Calculated properties

Within HISS, an oxygen vacancy near the a-SiO$_{2}$/β-Ga$_{2}$O$_{3}$($\bar{2}$01) interface (0.4 Å into the amorphous SiO2 from interface 1, total charge +2, reaction: H in the O vacancy + H on a nearby anion → the vacancy + H2) (remark: one path at one site in one model; an end point may not be fully relaxed; more than one step, with one saddle converged; the products have a lower arrangement; not checked against measurements) is found to have a backward barrier of 1.30 eV. Within G0W0@ωB97X-D3(BJ)//ωB97X-D3(BJ), gaseous AsH(vinyl) (name: hydrido(vinyl)arsenic) (remark: not checked against measurements) is found to have an IE of occupied level 7, numbered from the top with degenerate levels merged of 14.3 eV, an IE of occupied level 8, numbered from the top with degenerate levels merged of 16.0 eV, an IE of occupied level 9, numbered from the top with degenerate levels merged of 18.1 eV, an IE of occupied level 10, numbered from the top with degenerate levels merged of 18.4 eV, an IE of occupied level 11, numbered from the top with degenerate levels merged of 20.1 eV and an IE of occupied level 12, numbered from the top with degenerate levels merged of 20.6 eV. GB diffusion of P in fcc Rh, Σ9 (221)[1$\bar{1}$0] symmetric tilt boundary was studied in DFT-PBEsol (remark: the same calculation in r2SCAN missed its lab check), where its segregation energy, E$_{seg}$, with respect to the most stable bulk site in Rh (negative for attraction) equals -1.64 eV. Within DFT (r2SCAN), an N dangling bond (backed by two Si) near the interface of Si3N4 on GaN(1-100) (1.5 angstroms inside the Si$_{3}$N$_{4}$ (amorphous) from interface 1) (remark: one site in one model; the glass itself may hold the carrier; the same calculation in HSE06 missed its lab check) is found to have an E(+1/0) − E$_{V}$, with E$_{V}$ of GaN of 0.90 eV and an E(0/-1) − E$_{V}$, with E$_{V}$ of GaN of 1.89 eV. InMe3 adsorbed on bare ZrN(100) (coverage 0.73 per nm², intact) was studied in r2SCAN+rVV10 (remark: at best metastable, as a reacted form is lower in r2SCAN+rVV10), where its shortest bond length between an C atom of the adsorbate and an Zr atom of the surface equals 2.81 Å, its shortest bond length between an In atom of the adsorbate and an N atom of the surface equals 2.29 Å, its largest-magnitude change in In-C bond length on adsorption (signed) equals 0.069 Å and its largest-magnitude change in C-H bond length on adsorption (signed) equals 0.012 Å. the aqueous cleavage of the Al-O bond of Al(OH)F(H2O)-OAl(OH)2(H2O) (a cluster model of Al2O3) by water (3 further explicit waters, in pure water, hydrolysis) was studied in LC-ωPBE-D3(BJ)/SMD//B3LYP-D4 (remark: this method missed its lab check; includes the metal's uptake of water; the metal may hold too few waters; forms with a further bridge, which can be much lower, were left out), where its free energy of the pre-reaction complex with respect to the isolated reactants at 25 °C equals -21.9 kJ mol⁻¹ and its G(product complex) − G(separated reactants) at 25 °C equals -9.0 kJ mol⁻¹. Within rev-vdW-DF2, the band of the bend of OH bonded to In and Zr (the 3rd highest in wavenumber of 3 such; one mode per cell) at the reacting site after the step O-ZrCl3* + H2O → O-ZrCl2(OH)* + HCl (earlier: ZrCl4 binds at O-H and loses Cl as HCl) on InGaZnO$_{4}$ (amorphous, surface OH: 6.9 nm⁻²) (cell area 1.2 nm²) (remark: not checked against measurements; one small patch, and a learned potential made the glass; other bonds also changed, which the equation doesn't show; the product may have lower forms) is found to have an infrared intensity per cell for polarization perpendicular to the surface of 9.4 km/mol. Within LAK on r2SCAN geometries, an In atom (neighbours O at 2.11, 2.20, 2.22, 2.25, 2.28 and 2.29 Å; nearest metal Ga at 3.28 Å; 6.25 Å from the defect) at an O vacancy with one H 4.3 Å away (charge 0; as H on metal; the missing O was bonded to 3 Ga; the metals nearest to the vacant site are Ga at 1.7 Å, Zn at 2.0 Å, In at 2.1 Å, Ga at 3.1 Å and Zn at 3.4 Å) in amorphous InGaZnO_x (In/Ga/Zn molar ratio 1/4/1) (remark: not checked against measurements; a learned potential made the glass; the isotropic part lacks core polarization; this form is never the stable one in HSE06) is found to have an a$_{iso}$(¹¹⁵In) of 19.0 MHz, a smallest-magnitude principal value of the ¹¹⁵In hyperfine tensor of 18.6 MHz, a ¹¹⁵In hyperfine coupling tensor principal component (intermediate in magnitude) of 19.0 MHz and a ¹¹⁵In hyperfine interaction along the principal axis of strongest coupling of 19.3 MHz. A C atom (in C2H3O2; bonded to 2 O and C) of reacted acetic acid (split into C2H3O2 (on Hf) and H (on O)) on bare a-HfO$_{2}$ (at a coverage of 0.84/nm²) was studied in r2SCAN ΔSCF on r2SCAN+rVV10 geometries (remark: not checked against measurements; one small patch, and a learned potential made the glass; other products may be lower; less sure, as electrons probably drifted into a level that the hole pulls down), where its ΔBE(C 1s) vs. C bonded to 2 O and C in AcOH(g) equals -1.33 eV and its final-state contribution to the C 1s core-level shift relative to C bonded to 2 O and C in gas-phase AcOH equals -1.64 eV. Within r2SCAN+rVV10, the reaction OH* → O* + H* (ligand's decomposition on a metal; following H2O → OH* + H) on Cu(111) clean surface (0.88 nm² surface cell) is found to have a transition-state Bader charge of the reacting O atom of -0.97 e and a transition-state Bader charge of the reacting H atom of 0.04 e. Within r2SCAN+rVV10, a short-circuited W(110)/ZrO$_{2}$(001)/W(110) capacitor with a polar Pca2_1 film (8 cation planes thick, bcc W strained to fit the film, abrupt single-domain model, polarization counted from cubic fluorite, with 1/2 O removed and 1/2 N added for each outermost cation at its top interface, polarized away from the top interface) (remark: the same calculation in HSE06 missed its lab check) is found to have a Schottky barrier for electrons Φ$_{Bn}$ (P away from the contact) of 1.46 eV, an electron SBH at the interface on the head side of the polarization vector of 1.90 eV, an E$_{F}$ − E$_{V}$ at the interface that the polarisation points away from of 2.95 eV and a φ$_{Bp}$ at the interface where P points from the film into the electrode of 2.51 eV. Within binary-encounter-Bethe (BEB) theory on G0W0 levels//ωB97X-D3(BJ), gaseous Zr(O)H (name: hydridooxozirconium) (remark: not checked against measurements) is found to have a Maxwellian electron-impact ionization rate coefficient at T$_{e}$ = 2 eV of 8e-16 m³/s, a Maxwellian electron-impact ionization rate coefficient at T$_{e}$ = 3 eV of 4.2e-15 m³/s, a Maxwellian electron-impact ionization rate coefficient at T$_{e}$ = 5 eV of 1.9e-14 m³/s and a Maxwellian electron-impact ionization rate coefficient at T$_{e}$ = 10 eV of 7.3e-14 m³/s. Within rev-vdW-DF2, the band of the Si-H stretch of SiH bonded to Ge and two Si (one mode per cell) at the reacting site after the step B2H6(g) → BH3* + BH3(g) (at two bonded surface atoms (bare Ge and bare Ge)) on H-terminated Si(110) (apart from the reaction site) (cell area 1.3 nm²) (remark: not checked against measurements; the product may have lower forms) is found to have an infrared intensity per cell for polarization perpendicular to the surface of 7.0 km/mol. An In atom (bonded to 6 O; to 5 O without the defect; 2.04 Å from the defect) at an O vacancy with one H 4.3 Å away (charge +1; as H on metal; the missing O was bonded to 1 In and 2 Ga; the metals nearest to the vacant site are Ga at 1.9 Å, In at 2.0 Å, Ga at 2.3 Å, In at 2.9 Å and Ga at 3.5 Å) in indium gallium oxide (amorphous, 1 In per 2 Ga) was studied in HSE06 on r2SCAN geometries (remark: such values missed their lab check, which had only other elements; a learned potential made the glass), where its C_Q (e²qQ/h) of ¹¹⁵In equals -285 MHz. The ligand transfer F* + HI → I* + HF, which hands I to the added Al atom (originally bonded to 5 F) on α-AlF3(01-12) with one added AlF3 unit (1.92 nm² cell) was studied in transition-state theory on HSE06-D3(BJ)//r2SCAN+rVV10 (remark: r2SCAN+rVV10 missed its lab check on barriers; the barrier may be largely the molecule's release from another site), where its base-10 logarithm of the forward rate per unoccupied site in s⁻¹, from the gas at 1 Torr, 150 °C equals -6.4, its base-10 logarithm of the forward rate per unoccupied site in s⁻¹, from the gas at 1 Torr, 250 °C equals -4.7, its base-10 logarithm of the forward rate per unoccupied site in s⁻¹, from the gas at 1 Torr, 350 °C equals -3.6, its log10 k (k in s⁻¹) at 150 °C, starting from the adsorbed state equals -5.2, its log10 k (k in s⁻¹) at 250 °C, starting from the adsorbed state equals -1.8 and its log10 k (k in s⁻¹) at 350 °C, starting from the adsorbed state equals 0.5. Within a mean-field microkinetic model on rev-vdW-DF2 (worse than guessing on published processes), thermal ALD of Ni onto the Ni(111) surface, Ni(CH2CHCH2)Cp pulse then N$_{2}$H$_{4}$ pulse (doses: 10 Pa for 2 s then 100 Pa for 10 s, with 5 s purges) (remark: this model missed its lab check; the model has no sink for the precursor's carbon, so any that stays limits growth; saturation is unsure, as dense layers rebuild the surface; no growth of Ni, with solid C favoured; that may be false, as this functional puts deposition too far uphill) is found to have a net growth per cycle of nickel at a deposition temperature of 100 °C of 0.00 atoms/nm² and a net growth per cycle of nickel at a deposition temperature of 200 °C of 0.00 atoms/nm². Within DFT (r2SCAN), a Ga atom (neighbours O at 1.82, 1.86 and 1.90 Å; H at 1.55 Å; nearest metal Zn at 3.04 Å; 1.55 Å from the defect) at an O vacancy with one H 2.2 Å away (charge -1; as H on metal; the missing O was bonded to 1 Ga and 2 Zn; the metals nearest to the vacant site are In at 1.6 Å, In at 1.8 Å, Ga at 2.5 Å, Zn at 2.6 Å and Zn at 3.2 Å) in amorphous In-Ga-Zn oxide (In:Ga:Zn = 2:1:3) (remark: such values missed their lab check; a learned potential made the glass; the structure isn't a minimum in HSE06; metals trap two of the electrons, and in HSE06 such forms are almost never as stable as charge +1; includes a lasting rearrangement of the glass) is found to have a nuclear quadrupole coupling constant C_Q of ⁷¹Ga of -17.0 MHz and an electric field gradient asymmetry parameter of 0.59. The Ge–Hf complex (GeSi–HfSi) in β-N$_{4}$Si$_{3}$ (total spin moment of 1 μB in the -1 charge state and 0 μB in the -2 charge state, with a metastable structure in the -2 charge state) was studied in DFT (r2SCAN) (remark: one charge is never the lowest (negative U)), where its ΔQ (-1/-2) equals 2.17 amu^½ Å and its peak atomic displacement for the -1/-2 charge-state pair equals 0.22 Å. Mo(CO)6 on the Mo/Si-terminated (110) surface of tetragonal MoSi2 was studied in optB88-vdW//rev-vdW-DF2 (remark: the same calculation in rev-vdW-DF2 missed its lab check on binding energies), where its free energy of adsorption with harmonic vibrational contributions at 200 °C and 10 Pa equals 0.17 eV, its free energy of adsorption with harmonic vibrational contributions at 300 °C and 10 Pa equals 0.46 eV and its free energy of adsorption with harmonic vibrational contributions at 400 °C and 10 Pa equals 0.73 eV. H_i defect in amorphous In-Ga-Sn oxide, cation ratio In:Ga:Sn = 4:1:1 (mean over samples, Fermi level at the conduction band minimum, against ½H$_{2}$) was studied in hybrid DFT (HSE06) (remark: a learned potential made the glass; not checked against measurements), where its ΔE$_{f}$ of the most stable configuration among the sites, q = +1 equals -1.58 eV and its formation energy of the charge -1 defect at its most stable site, with only hydrides counted in the -1 state equals 1.09 eV. gaseous SnFCl (name: chlorofluorotin) was studied in binary-encounter-Bethe (BEB) theory on G0W0 levels//ωB97X-D3(BJ) (remark: not checked against measurements), where its electron energy E$_{max}$ at peak ionization cross section equals 72 eV. Within HSE06 + one-dimensional multiphonon theory, Zn on Y's site in cubic Y2O3 [Ia-3] (on the Y site with 6 O neighbours at a mean 2.28 Å, net spin 1 μB at charge -2 and 0 μB at charge -3) (remark: it has rearranged away from the named sites; one charge is never the lowest (negative U); such values missed their lab check badly, and real capture can be far faster) is found to have a σ$_{n}$(T = 300 K) for direct multiphonon capture of an electron at a defect of charge -2 of 8e-20 cm², a σ$_{n}$(T = 150 K) for direct multiphonon capture of an electron at a defect of charge -2 of 3.7e-22 cm², a σ$_{n}$(T = 450 K) for direct multiphonon capture of an electron at a defect of charge -2 of 9.7e-19 cm², an electron trapping coefficient at room temperature via direct multiphonon emission, trap charge state -2 prior to capture of 1.3e-12 cm³/s and a thermal activation energy of σ$_{n}$ near 300 K, electron capture at q = -2 of 0.18 eV. the reaction Ru(cyclo[CCHCHCHCH])(Cp)* → Ru(Cp)* + cyclo[CCHCHCHCH]* on Ru(10-11) was studied in harmonic transition-state theory on RPBE//rev-vdW-DF2 (remark: an adsorbate's ring lies on the surface, and has nearly left its metal), where its log10(k$_{f}$/s⁻¹) at 200 °C equals 6.2, its log10(k$_{f}$/s⁻¹) at 300 °C equals 7.4 and its log10(k$_{f}$/s⁻¹) at 400 °C equals 8.2. Within harmonic transition-state theory on RPBE//rev-vdW-DF2, the reaction Ti(N(CH3)2)4* → Ti(CH3NCH2)(N(CH3)2)3* + H* on Si-terminated C54-TiSi2(111) precovered with 13.2 H per nm² (1.82 nm² cell) (remark: the layer has a lower arrangement that the search missed; the surface itself rearranges; counts from the reactant's rearranged layer; the search may have missed a lower arrangement of the layer; may include a further rebuilding of the surface; any barrier to entering the layer is left out; may be too fast, as any rise to the separated fragments isn't counted) is found to have a log10(reaction probability per collision from the gas) at 300 °C, site blocking by the layer ignored of -32.4.